Computed values

H transfer from adsorbed CpH to the Hf/N-terminated HfN(100) surface to form adsorbed Cp | r²SCAN+rVV10//rev-vdW-DF2 (remark: not checked against measurements; the program warned about an electronic state) | reaction energy (each species adsorbed separately) -0.62 eV
monoclinic ZrO2 [P21/c], Bi on Zr's site, in its lowest form at each charge | DFT-HSE06 (remark: not checked against measurements) | lowest principal value of the elastic dipole (positive if it expands the crystal) (charge -1, Fermi level at the valence band top) 11.0 eV | middle principal value of the elastic dipole (positive if it expands the crystal) (charge -1, Fermi level at the valence band top) 15.2 eV | highest principal value of the elastic dipole (positive if it expands the crystal) (charge -1, Fermi level at the valence band top) 18.6 eV